vdW-DF-C09 predicts that La2Ag3Ni3Al4 (space group Amm2, orthorhombic) has a near-Fermi-level density of states (DOS, window half-width ≈ 0.4 eV) of 0.644 states/eV per atom. PBE predicts that TaSiC2 (space group P3m1, trigonal) (biaxial ε∥ = +0.5%, (10-10) plane) has a near-Fermi-level density of states (DOS, window half-width ≈ 0.4 eV) of 0.326 states/eV per atom, a strain energy of 0.661 meV per atom and a ⟨σ∥⟩ (tension positive) of 2.106 GPa. SCAN gives TiTaSi (space group Pnma) (on the lattice of HfTaSi) a near-Fermi-level density of states (DOS, window half-width ≈ 0.4 eV) of 0.578 states/eV per atom. PBEsol predicts that Co3Ni3Sn4S4 (space group Cm) (+1.6% biaxial strain in the (001) plane) has a near-Fermi-level density of states (DOS, window half-width ≈ 0.4 eV) of 0.647 states/eV per atom, a strain energy of 4.043 meV per atom and a ⟨σ∥⟩ (tension positive) of 2.542 GPa. PBE gives Os3NiSb3As5 (space group Pm, monoclinic) (remark: doubtful: the average over energy may be far from the value at the Fermi level itself, and can even change the other way) a near-Fermi-level density of states (DOS, window half-width ≈ 0.4 eV) of 0.277 states/eV per atom. r²SCAN gives Ru6Ir (space group P-3m1) (at 6 GPa) a near-Fermi-level density of states (DOS, window half-width ≈ 0.4 eV) of 0.791 states/eV per atom. LDA gives Ge2SbGaTe5 (space group P3m1, trigonal) (ordering with P3m1 symmetry, 30% of pairs unlike) a near-Fermi-level density of states (DOS, window half-width ≈ 0.4 eV) of 0.340 states/eV per atom and a relative energy taking the P3m1 atomic ordering with 20% unlike-species pairs as zero of 2.048 meV per atom. PBE+D3(BJ) predicts that W3TaSe3Te5 (space group Pm, monoclinic) has a near-Fermi-level density of states (DOS, window half-width ≈ 0.4 eV) of 0.315 states/eV per atom. LDA predicts that TaVW2S8 (space group Pmm2) has a near-Fermi-level density of states (DOS, window half-width ≈ 0.4 eV) of 0.368 states/eV per atom and a highest spin magnetic moment among all atomic sites of 0.003 Bohr magnetons. LDA predicts that IrCo2Cu2Al10 (space group P4mm, tetragonal) ((001) biaxial strain, ε∥ = +3%, ε⊥ = 0) has a near-Fermi-level density of states (DOS, window half-width ≈ 0.4 eV) of 0.456 states/eV per atom. r2SCAN+rVV10 gives ZrTi3Ge4Si4 (space group C2, monoclinic) a near-Fermi-level density of states (DOS, window half-width ≈ 0.4 eV) of 0.340 states/eV per atom. r²SCAN gives WMo3N2 (space group Cm, monoclinic) (biaxial ε∥ = -1.5%, (001) plane) a near-Fermi-level density of states (DOS, window half-width ≈ 0.4 eV) of 0.584 states/eV per atom, a strain energy of 9.246 meV per atom and a ⟨σ∥⟩ (tension positive) of -7.323 GPa. optB86b-vdW predicts that V3PdHg8 (space group P4/mmm, tetragonal) (using the V3PdZn8 cell parameters) (remark: doubtful: the average over energy may be far from the value at the Fermi level itself, and can even change the other way) has a near-Fermi-level density of states (DOS, window half-width ≈ 0.4 eV) of 0.719 states/eV per atom. LDA gives AgCuMn2As2 (space group Pm, monoclinic) (+1.5% axial strain along [100] at fixed cross-section) a near-Fermi-level density of states (DOS, window half-width ≈ 0.4 eV) of 0.426 states/eV per atom and a highest spin magnetic moment among all atomic sites of 3.814 Bohr magnetons. PBE+D3(BJ) predicts that TaNb3S4Se4 (space group P3m1, trigonal) (remark: doubtful) has a near-Fermi-level density of states (DOS, window half-width ≈ 0.4 eV) of 0.687 states/eV per atom. GFN1-xTB (tight binding) predicts that TaW2MoS8 (space group Pmm2, orthorhombic) (+2.25% shear deformation between [100] and [001]) has a near-Fermi-level density of states (DOS, window half-width ≈ 0.4 eV) of 0.280 states/eV per atom, a strain energy of 1.802 meV per atom and a τ of 1.523 GPa.